First-principles data

MgBeZn2S4 in P3m1, #156 by MS1 -> calculated minimum direct band gap 3.393 eV
SnMgSeTe in P6_3mc, #186 by r2SCAN+rVV10 -> calculated minimum direct band gap 1.537 eV
LT-zirconium(IV) molybdate, +1.6% biaxial strain in (001), no Poisson relaxation by DFT-HSE06 -> calculated minimum direct band gap 4.857 eV
zinc aluminate spinel, uniaxial [110] strain of -1.5% by r2SCAN+D4 -> calculated minimum direct band gap 4.763 eV